Computed values

## alpha-Al2O3 (R-3c), interstitial Ru, charge +2, atom: Al with 6 O at 1.81 to 2.07 Å and 1 Ru at 2.27 Å, 2.3 Å from the defect
r²SCAN results
Bader charge of Al (ground state): 2.48 e
change in the Bader charge of Al (from the perfect crystal): -0.03 e